Within r²SCAN, the O_C-H_i associate in 4H-silicon carbide (P63mc) (4H host, defect of charge +1 at the C site having 4 Si atoms between 1.88 and 1.90 Å away) (remark: such values missed their lab check) is found to have an initial-state C 1s binding-energy shift from the perfect crystal (one atom 3.2 Å from the defect's centre, the higher in value of 2 sorts there) of 0.66 eV, an initial-state C 1s binding-energy shift from the perfect crystal (one atom 3.4 Å from the defect's centre) of 0.27 eV and an initial-state C 1s binding-energy shift from the perfect crystal (one atom 3.5 Å from the defect's centre) of 0.33 eV.